DFT results

With the Bethe-Salpeter equation (on r²SCAN's bands), we obtain for SrLu₂Al₂O₇ (I4/mmm) an Eb^BSE (lowest singlet exciton) of 0.637 eV, an energy difference ΔE between the first non-dark singlet state and the lowest singlet state of 46 meV and a ΔEST of 33.6 meV.